Formula  Case  Functional  Remark  Isotropic ³¹P hyperfine coupling a [MHz]  Axial ³¹P hyperfine coupling b (A∥ = a + 2b) [MHz]
3C-gallium phosphide  Si_Ga-H_i pair, charge +1, spin 1/2, about C3v symmetry, nucleus: P with 1 Si at 2.24 Å and 3 Ga at 2.38 to 2.41 Å, 4.31 Å from the atom with the most spin, mean of 3 alike  HSE  this charge is never the stable one; the isotropic part lacks core polarization  7.90  7.27